Computed values

Within r²SCAN on r²SCAN+rVV10 geometries, reacted SiMe3Cl (split into C3H9Si (on O) and Cl (on In)) on InGaZnO4 (amorphous, 6.9 surface OH per nm²) (coverage = 0.86/nm2) (remark: one small patch, and a learned potential made the glass; the surface is metastable, as it has a lower form; other products may be lower) is found to have a vacuum-level shift upon adsorption (vs. the adsorbate-free surface) of -0.08 eV.
A Si atom (in C3H7Cl2Si; bonded to C and 2 Cl, and to O of the surface) of the adsorbed product of the step O-H* + Si(nPr)Cl3 → O-Si(nPr)Cl2* + HCl on α-cristobalite SiO2(101) with 4.9 single silanols per nm² (coverage 0.61 per nm²) was studied in r²SCAN+rVV10 (remark: the product may have lower forms), where its d(Si–C) equals 1.84 angstrom, its d_min(Si–Cl) equals 2.05 angstrom, its length of the longest silicon–chlorine bond equals 2.06 angstrom, its length of the Si-O bond to the substrate equals 1.62 angstrom and its z − z(top heavy atom of the adsorbate-free surface) equals 1.3 angstrom.